DFT results

* Mo3WO12 [P1]: vdW-DF2 mean atomic volume 14.2 Å^3/atom
* Ba2CdH6 [Fm-3m], on the lattice of Ba2MgH6: r²SCAN static relative permittivity 18.6
* ordered Cd0.25Zn0.75O [R-3m]: MACE-MPA-0+D3(BJ) (machine-learned potential) lowest optical phonon frequency at Γ (imaginary shown as negative) 79.42 cm⁻¹
* Ti2Hg [I4/mmm]: r²SCAN (remark: without LO-TO splitting) highest-frequency Γ mode without LO–TO splitting 262 cm⁻¹
* AgSn [P4/nmm]: GGA-PBEsol ΔEf 0.01 eV/atom
* CaAuZn2Si [I4mm]: HSE (remark: without LO-TO splitting) highest-frequency Γ mode without LO–TO splitting 334 cm⁻¹
* KYF4 [P4/mmm]: LDA ΔEf -3.97 eV/atom
* V3PdN [Pm-3m]: GAM ΔEf -0.28 eV/atom
* IrRhPt10 [I4/mmm], -1.5% biaxial strain in the (001) plane: PET-OMAD-S (machine-learned potential) mean atomic volume 14.6 Å^3/atom
* BaAgO2 [P4/mmm]: r²SCAN D(E) averaged from about 0.4 eV below to about 0.4 eV above EF 0.171 states/eV per atom
* CaZn3W4O16 [P2]: r²SCAN (remark: without LO-TO splitting) highest-frequency Γ mode without LO–TO splitting 908 cm⁻¹
* InVO4 [I4_1/a]: HISS computed smallest direct gap 4.199 eV
* PbSe2 [Pa-3], +2.4% biaxial strain in the (111) plane, other dimensions held: HSE computed energy gap 1.10 eV
* MnZrF6 [Fm-3m], on the lattice of MnTiF6: GGA-PBEsol total magnetic moment per atom 0.62 μ_B/atom
* YNiGe2 [R-3m]: HSE D(E) averaged from about 0.2 eV below to about 0.2 eV above EF 0.240 states/eV per atom, mean carrier speed at the Fermi energy 7.549 10⁵ m/s
* MgZnSSe [R3m], +1.5% biaxial strain in the (10-10) plane: r²SCAN perpendicular strain ε⊥ along the (10-10) normal -1.312 %